Calculated properties

chromium tribromide in #148, 2D form, 1 layer by LDA => E_vac − E_VBM 6.31 eV
cadmium zinc selenide (Cd3ZnSe4) in #8, (010) surface, 6.3 Å film by GGA-PBEsol => E_vac − E_VBM 5.84 eV
tin germanide (SnGe) in #166, (0001) surface, 21.2 Å film, hydrogen-capped by RPBE => E_vac − E_VBM 4.33 eV
(100) magnesium tantalate surface in #136, 9.5 Å film by HSE06@PBE => E_vac − E_VBM 9.29 eV
scandium chloride, Te on the Cl site in a sheet, 1 in 24 by r2SCAN+D3(BJ) (remark: doubtful) => E_vac − E_VBM 6.85 eV
(11-20) Ga2BAs3 surface in #156, 3.9 Å film by HSE => E_vac − E_VBM 5.89 eV
ferroelectric LiNbO3 in R3c, (11-20) surface, 7.6 Å film by LDA => E_vac − E_VBM 7.44 eV
(110) PtCs2H3F3 surface in #42, 6.2 Å film by GGA-PBEsol => E_vac − E_VBM 5.44 eV